Simulation summary

HSE06 predicts that the complex formed by a Ga vacancy defect and substitutional Al on the Ga site in hexagonal GaN (charge -1, spin 1, about C1 symmetry, nucleus: Ga with 4 N at 1.93 to 1.98 Å, 1.93 Å from the atom with the most spin) (remark: the isotropic part lacks core polarization) has a ⁶⁹Ga principal hyperfine coupling constant (smallest in magnitude) of -47.0 MHz, a ⁶⁹Ga principal hyperfine coupling constant (second largest in magnitude) of -48.0 MHz and a ⁶⁹Ga principal hyperfine coupling constant (largest in magnitude) of -48.3 MHz.

HSE06 gives F on O's site next to a vacancy of Ga in β-Ga2O3 [C2/m] (charge +1, spin 3/2, on the Ga site with 4 O at a mean 1.84 Å and the O site with 3 Ga at a mean 1.91 Å, about Cs symmetry, nucleus: Ga with 4 O at 1.82 to 1.87 Å, 1.87 Å from the atom with the most spin, mean of 2 alike) (remark: the ground state is unsure; the isotropic part lacks core polarization) a ⁶⁹Ga principal hyperfine coupling constant (smallest in magnitude) of -31.9 MHz, a ⁶⁹Ga principal hyperfine coupling constant (second largest in magnitude) of -33.5 MHz and a ⁶⁹Ga principal hyperfine coupling constant (largest in magnitude) of -33.8 MHz.